Computed values

formula & case & theory & remark & result \\
\hline
amorphous hydrogenated silicon carbonitride (a-SiCN:H) containing 39 at.% hydrogen (Si$_{36}$N$_{22}$C$_{28}$H$_{54}$ model) & one HCl molecule, closest guest–host pair H···H at 2.05 Å, in one cell's bottleneck centred 0.98 Å from the nearest atom of the glass without the guest & transition-state theory on r2SCAN+rVV10 & not checked against measurements; the glass is a bond-switching model; for the intact gas, which may also react with the glass; the gas reacts beyond the saddle; uncertain by an order of magnitude or more; a real film may be far more permeable & log10 of the permeability in mol/(m s Pa) (that cell's, dilute gas, 200 °C) -33.5; log10 of the permeability in mol/(m s Pa) (that cell's, dilute gas, 400 °C) -27.9 \\
amorphous Si2N2O & one He atom, at one cell's bottleneck, in a ring of 7 Si, 6 N and 1 O atoms, centred 1.91 Å from the nearest atom of the undisturbed glass, closest contact He to O 2.04 Å & transition-state theory on r2SCAN+rVV10 & not checked against measurements; a learned potential made the glass; uncertain by an order of magnitude or more; a real film may be far more permeable & log10 of the permeability in mol/(m s Pa) (that cell's, dilute gas, 25 °C) -29.6; log10 of the permeability in mol/(m s Pa) (that cell's, dilute gas, 200 °C) -23.6; log10 of the permeability in mol/(m s Pa) (that cell's, dilute gas, 400 °C) -20.5; log10 of the permeability in mol/(m s Pa) (that cell's, dilute gas, 900 °C) -17.4 \\
a-SiBCN containing 8 at.% H (Si$_{28}$B$_{24}$N$_{54}$C$_{8}$H$_{10}$ cell) & one He atom, at the limiting constriction of one cell, ringed by 4 Si, 5 B and 9 N atoms, centre 1.82 Å from the nearest atom of the unperturbed matrix, nearest contact He–H at 1.91 Å & transition-state theory on r2SCAN+rVV10 & not checked against measurements; the glass is a bond-switching model; uncertain by an order of magnitude or more; a real film may be far more permeable & log10 of the permeability in mol/(m s Pa) (that cell's, dilute gas, 25 °C) -15.1; log10 of the permeability in mol/(m s Pa) (that cell's, dilute gas, 200 °C) -14.3; log10 of the permeability in mol/(m s Pa) (that cell's, dilute gas, 400 °C) -13.8 \\
hydrogenated amorphous carbon (a-C:H) with 36% H (modelled as C96H54) & one H2 molecule, at one cell's bottleneck, centred 1.87 Å from the nearest atom of the undisturbed glass, closest contact H to H 1.81 Å & transition-state theory on r2SCAN+rVV10 & this method missed its lab check on average over such films; the glass is a bond-switching model; uncertain by an order of magnitude or more; a real film may be far more permeable & log10 of the permeability in mol/(m s Pa) (that cell's, dilute gas, 25 °C) -19.6; log10 of the permeability in mol/(m s Pa) (that cell's, dilute gas, 200 °C) -16.9; log10 of the permeability in mol/(m s Pa) (that cell's, dilute gas, 400 °C) -15.5 \\
Al$_{2}$O$_{3}$ (amorphous) & one Ar atom & transition-state theory on PBE0-D3(BJ) on r2SCAN+rVV10 geometries & not checked against measurements; a learned potential made the glass; uncertain by an order of magnitude or more; a real film may be far more permeable; in some cells the gas only turns or shifts at the saddle, or a lower path may be missing & log10 of the permeability in mol/(m s Pa) (dilute gas, 25 °C, median over 5 cells) -98.0; log10 of the permeability in mol/(m s Pa) (dilute gas, 200 °C, median over 5 cells) -67.1; log10 of the permeability in mol/(m s Pa) (dilute gas, 400 °C, median over 5 cells) -51.4 \\
silicon (amorphous, hydrogenated, 10 at.% H, cell formula H$_{12}$Si$_{108}$) & one CH4 molecule & transition-state theory on rev-vdW-DF2 on r2SCAN+rVV10 geometries & not checked against measurements; a learned potential made the glass; uncertain by an order of magnitude or more; a real film may be far more permeable; in some cells a lower path may be missing, or what the saddle joins is unconfirmed, or the barrier is only a lower bound for its path, or one of the path's saddles is unconfirmed, so the barrier may be too low & log10 of the permeability in mol/(m s Pa) (dilute gas, 25 °C, median over 5 cells) -91.7; log10 of the permeability in mol/(m s Pa) (dilute gas, 200 °C, median over 5 cells) -63.5; log10 of the permeability in mol/(m s Pa) (dilute gas, 400 °C, median over 5 cells) -49.1 \\
a-BN with sp² hybridization & one HF molecule, at the migration bottleneck of one glass model, centred 1.84 Å from the nearest atom before gas insertion, tightest contact 1.88 Å from guest H to host N & transition-state theory on r2SCAN+rVV10 & not checked against measurements; the glass is a bond-switching model; for the intact gas, which may also react with the glass; the gas reacts beyond the saddle; uncertain by an order of magnitude or more; a real film may be far more permeable & log10 of the permeability in mol/(m s Pa) (that cell's, dilute gas, 200 °C) -39.2; log10 of the permeability in mol/(m s Pa) (that cell's, dilute gas, 400 °C) -31.9 \\
amorphous TiO2 & one He atom & transition-state theory on r2SCAN on r2SCAN+rVV10 geometries & not checked against measurements; a learned potential made the glass; uncertain by an order of magnitude or more; a real film may be far more permeable; in some cells what the saddle joins is unconfirmed, or the barrier is only a lower bound for its path & log10 of the permeability in mol/(m s Pa) (dilute gas, 25 °C, median over 5 cells) -36.7; log10 of the permeability in mol/(m s Pa) (dilute gas, 200 °C, median over 5 cells) -28.0; log10 of the permeability in mol/(m s Pa) (dilute gas, 400 °C, median over 5 cells) -23.6 \\
organosilicate glass (SiCOH) with 25% of the bridging O atoms replaced by CH$_{2}$ (Si$_{32}$C$_{16}$O$_{48}$H$_{32}$ supercell) & one Ne atom & transition-state theory on rev-vdW-DF2 on r2SCAN+rVV10 geometries & not checked against measurements; the glass is a bond-switching model; uncertain by an order of magnitude or more; a real film may be far more permeable & log10 of the permeability in mol/(m s Pa) (dilute gas, 25 °C, median over 5 cells) -19.2; log10 of the permeability in mol/(m s Pa) (dilute gas, 200 °C, median over 5 cells) -17.0; log10 of the permeability in mol/(m s Pa) (dilute gas, 400 °C, median over 5 cells) -15.8 \\
amorphous organosilicate dielectric (SiCOH) averaging 0.67 methyl groups per silicon atom (simulated as Si$_{27}$C$_{18}$O$_{45}$H$_{54}$) & one CO molecule, at the migration bottleneck of one glass model, centred 2.22 Å from the nearest atom before gas insertion, tightest contact 2.38 Å from guest C to host H & transition-state theory on r2SCAN+rVV10 & not checked against measurements; the glass is a bond-switching model; a lower path may be missing; the top is approximate, as no saddle converged; uncertain by an order of magnitude or more; a real film may be far more permeable & log10 of the permeability in mol/(m s Pa) (that cell's, dilute gas, 25 °C) -15.2; log10 of the permeability in mol/(m s Pa) (that cell's, dilute gas, 200 °C) -14.7; log10 of the permeability in mol/(m s Pa) (that cell's, dilute gas, 400 °C) -14.4 \\
phosphorus-doped oxide (PSG) with 1 P per 8 Si (Si$_{32}$P$_{4}$O$_{74}$ cell) & one CO2 molecule, bottleneck geometry for a single cell: centre to nearest atom of the empty glass 2.21 Å, ring composition 8 Si, 2 P and 10 O, shortest guest–glass separation C···O 2.60 Å & transition-state theory on r2SCAN+rVV10 & not checked against measurements; the glass is a bond-switching model; uncertain by an order of magnitude or more; a real film may be far more permeable & log10 of the permeability in mol/(m s Pa) (that cell's, dilute gas, 200 °C) -21.6; log10 of the permeability in mol/(m s Pa) (that cell's, dilute gas, 400 °C) -19.8; log10 of the permeability in mol/(m s Pa) (that cell's, dilute gas, 900 °C) -17.9 \\
a-SiOCN containing 11 at.% H (Si$_{40}$O$_{40}$N$_{18}$C$_{10}$H$_{14}$ cell) & one H2 molecule & transition-state theory on rev-vdW-DF2 on r2SCAN+rVV10 geometries & not checked against measurements; the glass is a bond-switching model; uncertain by an order of magnitude or more; a real film may be far more permeable; in some cells the top is approximate, as no saddle converged, or one of the path's saddles is unconfirmed, so the barrier may be too low & log10 of the permeability in mol/(m s Pa) (dilute gas, 25 °C, median over 5 cells) -19.9; log10 of the permeability in mol/(m s Pa) (dilute gas, 200 °C, median over 5 cells) -17.5; log10 of the permeability in mol/(m s Pa) (dilute gas, 400 °C, median over 5 cells) -16.3 \\